Calculated properties

When tetragonal Ba1 Cu1 La1 Se4 (I4mm, no. 107) is calculated with DFT-HSE06, the incompressibility is 60 GPa.

When rhombohedral Ga1 La4 Mg3 (R-3m, no. 166) (at 3 GPa) is calculated with DFT-PBEsol, the V/N is 26.7 Å³ per atom.

We ran GAM on Hf2Zr4Ga3N3 (P1) and found that its E_f is -0.83 eV/atom.

We ran r2SCAN+D3(BJ) on gamma-InSe (R3m, no. 160) and found that its lowest zone-centre optic mode frequency (negative when imaginary) is 40.50 cm^-1, its mean phonon thermal conductivity κph at a temperature of 300 K is 8.787 W/m-K, its lattice thermal conductivity perpendicular to the c axis at 300 K is 12.37 W/m-K, its c-axis κ_lat at 300 K is 1.622 W/m-K and its isotropic average of the lattice thermal conductivity tensor at 300 K in the absence of isotopic disorder is 8.970 W/m-K. As measured, it has a thermal conductivity of 1.74 W/(m K) (γ, along c), a thermal conductivity of 8.5 W/(m K) (γ, in the basal plane) and a thermal conductivity of 0.76 W/(m K) (γ, along c).

We ran B3LYP on rhombohedral Ca1 Sr1 Te2 (R-3m, no. 166) and found that its calculated minimum direct band gap is 3.850 eV.

When tetragonal La1 N1 Rh2 Si2 (I4/mmm, no. 139) is calculated with DFT-r2SCAN, the lattice parameter a is 4.027 Å, the unit cell dimension c is 11.73 Å, the density ρ is 7.244 g cm⁻³, the avg. NN distance rNN is 2.121 Å, the shortest La nearest-neighbour distance is 2.848 Å and the longest La–neighbour distance in the first coordination sphere is 2.848 Å.

We ran mBJ on tetragonal Au1 Ga1 Te2 (I-42d, no. 122) (in the AgGaTe2 lattice) (remark: doubtful: the gap is so narrow that the bands may be crossed or inverted) and found that its calculated minimum direct band gap is 0.059 eV.

When rhombohedral Al2 As4 Bi3 In5 (R3m, no. 160) is calculated with DFT-HSE06, the calculated energy band gap is 0.00 eV.